First-principles data

According to DFT-LDA, ZrTa2AlC4 (space group P1) has a DOS within ~0.4 eV of E_F of 0.196 states/eV per atom. According to GGA-PBEsol, the Zr_Pt defect in L12 TiPt₃ (space group Pm3̄m) (doped with 3.7% zirconium) has a DOS within ~0.4 eV of E_F of 0.630 states/eV per atom. According to GGA-PBEsol, RhAuCu₄ (space group F4̄3m) has a DOS within ~0.4 eV of E_F of 0.475 states/eV per atom. At the GGA-PBEsol level, the Sb_Ir defect in A15 V₃Ir (1 in every 8 substituted) shows a DOS within ~0.4 eV of E_F of 0.885 states/eV per atom. At the r²SCAN level, the Ru_Zr⁰ defect (8-fold site) in Zr₃Ru₄Ga (space group R3̄m) (32 atoms/cell) shows a DOS within ~0.4 eV of E_F of 0.459 states/eV per atom. According to r²SCAN, Pt₃Si (space group C2/m) has a DOS within ~0.4 eV of E_F of 0.309 states/eV per atom. According to HSE, the In_Sn defect in L21 NbNi₂Sn (1 in every 8 substituted) has a DOS within ~0.4 eV of E_F of 0.344 states/eV per atom. At the r²SCAN level, the Mo_Ti defect (3-fold site) in Hf₄Ti₄C₅ (space group R3m) (doped with 25% molybdenum) shows a DOS within ~0.4 eV of E_F of 0.333 states/eV per atom. At the DFT-LDA level, Ni₈InSn₂ (space group Immm) shows a DOS within ~0.4 eV of E_F of 0.952 states/eV per atom. According to r²SCAN, the Li_Zn defect in MnZnSnSe₄ (space group Imma) (1 in every 4 substituted) has a DOS within ~0.4 eV of E_F of 0.231 states/eV per atom, a spin polarization P close to the Fermi level of 65.55 %, a total spin magnetic moment of the cell of 18.46 Bohr magnetons and a largest single-site spin moment (m_max) of 4.378 Bohr magnetons. According to DFT-LDA, the V_Ti⁰ defect (next to 4 Mo, 4 Ni and 6 Ti) in Ti₃MoNi₂ (space group P4/mmm) (24 atoms/cell) has a DOS within ~0.4 eV of E_F of 1.119 states/eV per atom. At the HSE level, Y₂Co₃Al (space group R3̄m) shows a DOS within ~0.4 eV of E_F of 0.474 states/eV per atom.